Calculated properties

non-crystalline In-Zn oxide of metal composition In:Zn = 2:1, O atom (of a hydroxyl; neighbours In at 2.19 Å (which has 6 O), In at 2.22 Å (6 O), In at 2.25 Å (6 O); H at 1.012 Å; 1.01 Å from the defect) at interstitial H (charge +1; as a hydroxyl; nearest metals In at 2.6 Å, In at 2.7 Å, In at 2.8 Å, In at 2.9 Å and In at 3.0 Å) | r2SCAN with a full core hole (remark: such values missed their lab check; a learned potential made the glass) | defect-induced shift of the same atom's O K-edge onset 1.60 eV | defect-induced shift of the same atom's O K-edge absorption centroid 1.37 eV
amorphous multicomponent oxide with In, Ga and Zn cations in a mole ratio of 2:3:1, O atom (neighbours Ga at 1.89 Å (which has 4 O), Zn at 2.02 Å (4 O), Zn at 2.04 Å (4 O), In at 2.13 Å (5 O); 2.64 Å from the defect) at an O vacancy (charge +2; the missing O was bonded to 2 In and 2 Ga; nearest metals Ga at 2.2 Å, In at 2.4 Å, In at 2.5 Å, Ga at 3.0 Å and Ga at 3.3 Å) | r2SCAN with half a core hole (remark: such values missed their lab check; a learned potential made the glass) | defect-induced shift of the same atom's O K-edge onset -0.82 eV | defect-induced shift of the same atom's O K-edge absorption centroid -0.19 eV
non-crystalline In-Ga oxide of metal composition In:Ga = 1:2, O atom (of a hydroxyl; neighbours Ga at 1.86 Å (which has 5 O), In at 2.28 Å (5 O); H at 0.973 Å; 0.97 Å from the defect) at interstitial H (charge +1; as a hydroxyl; nearest metals Ga at 2.5 Å, In at 2.9 Å, In at 2.9 Å, Ga at 3.0 Å and Ga at 3.2 Å) | LAK with a full core hole on r2SCAN geometries (remark: such values missed their lab check; a learned potential made the glass; the structure isn't a minimum in HSE06) | defect-induced shift of the same atom's O K-edge onset 1.75 eV | defect-induced shift of the same atom's O K-edge absorption centroid 1.02 eV
non-crystalline In-Zn oxide of metal composition In:Zn = 1:5, O atom (neighbours Zn at 1.94 Å (which has 3 O), Zn at 2.00 Å (4 O), Zn at 2.00 Å (4 O), Zn at 2.09 Å (4 O); 2.35 Å from the defect) at an O vacancy (charge +2; the missing O was bonded to 4 Zn; nearest metals Zn at 2.0 Å, Zn at 2.4 Å, Zn at 2.4 Å, Zn at 2.5 Å and Zn at 3.2 Å) | r2SCAN with a full core hole (remark: such values missed their lab check; a learned potential made the glass; includes a lasting rearrangement of the glass) | defect-induced shift of the same atom's O K-edge onset -0.05 eV | defect-induced shift of the same atom's O K-edge absorption centroid -0.32 eV